First-principles data

Ru2O5 (space group C2/c, no. 15)
functional: DFT-r2SCAN
average atomic basin volume of ruthenium from Bader analysis: 9.8 Å³
average atomic basin volume of oxygen from Bader analysis: 10.9 Å³

Sc2HfS5 (space group Cmcm)
functional: DFT-r2SCAN
average atomic basin volume of scandium from Bader analysis: 10.2 Å³
average atomic basin volume of hafnium from Bader analysis: 12.7 Å³
average atomic basin volume of sulfur from Bader analysis: 30.6 Å³

Tl2InSn2Cl7 (space group Imm2)
functional: r2SCAN+rVV10
average atomic basin volume of thallium from Bader analysis: 32.6 Å³
average atomic basin volume of indium from Bader analysis: 34.9 Å³
average atomic basin volume of tin from Bader analysis: 22.7 Å³
average atomic basin volume of chlorine from Bader analysis: 33.7 Å³

Mn3Ta3C (space group I4_1md, no. 109)
functional: DFT-r2SCAN
average atomic basin volume of tantalum from Bader analysis: 15.1 Å³
average atomic basin volume of manganese from Bader analysis: 13.8 Å³
average atomic basin volume of carbon from Bader analysis: 11.3 Å³